α-cristobalite SiO2(101) with 4.9 single silanols per nm², etch step (*O)SiF(CH3)2 + HF(g) + NH3(g) → *OH + NH3(g) + SiF2(CH3)2(g) (HF breaking the last Si-O back bond, with NH3 as the proton's relay), 1.63 nm² cell
functional: r2SCAN+rVV10
remark: a proton is already shared or passed in the adsorbed state
ZPE(TS) − ZPE(adsorbed reactant): -0.07 eV
zero-point energy correction to the co-adsorption energy of the two reactant molecules: 0.26 eV